DFT results

compound & space group & case & method & remark & result \\
\hline
Hf$_{2}$TiV$_{2}$S$_{10}$ & P$\bar{3}$m1, trigonal & Nb substitutional on vanadium (Nb$_{\mathrm{V}}$), 1 of 6 replaced & PBEsol+DMFT & - & long-time d-shell moment in the paramagnet (maximum over sites) 1.147 Bohr magnetons; largest instantaneous d-electron local moment 2.023 Bohr magnetons \\
Ti$_{2}$Si$_{5}$C$_{7}$ & R3m, rhombohedral & N substitutional on C (N$_{\mathrm{C}}$) (site 6 of 7), 14.3% N-doped & N12 & doubtful & net spin magnetisation per cell 0.284 Bohr magnetons; largest on-site spin moment 0.194 Bohr magnetons \\
Rb$_{2}$TiF$_{5}$ & Immm, orthorhombic & (010) slab, slab thickness = 6.3 Å & DFT (PBEsol) & - & γ$_{surf}$ 0.43 J/m^2 \\
SrMgSe2 & R-3m & - & DFT (r2SCAN) & - & orientationally averaged effective hole mass (harmonic average) 0.419 m₀ \\